We ran PBE on InAu₂ (space group No. 194) and found that its volume is 20 Å³ per atom.